Simulation summary

Crystal  System  Theory  Remark  Result
GaP (F-43m) with Zn on 6.25% of the Ga sites (1.5×10²¹ cm⁻³)  periodic array of neutral dopants, at the undoped r2SCAN lattice, no spin-orbit coupling  HSE06 on r2SCAN geometries  this method missed its lab check  computed band gap change of the undoped host at the same hole concentration in a jellium background 0.012 eV; optical mass of the pristine host at the same hole density with compensating jellium 0.475 m_0; unscreened Drude plasma frequency of the pure host with equivalent jellium-compensated hole doping 2.12 eV
InAs (F-43m) at a substitutional Sn doping level of 5.6×10²⁰ cm⁻³ (As-site dopant fraction x = 3.12%)  non-SOC calculation, ordered array of charge-neutral dopants, undoped r2SCAN+rVV10 cell parameters  TASK on r2SCAN geometries  the same calculation in HSE06 missed its lab check  computed band gap change of the undoped host at the same hole concentration in a jellium background 0.012 eV; blue shift of the absorption edge of the undoped host at the same hole concentration in jellium 0.376 eV; optical mass of the pristine host at the same hole density with compensating jellium 0.462 m_0; unscreened Drude plasma frequency of the pure host with equivalent jellium-compensated hole doping 1.29 eV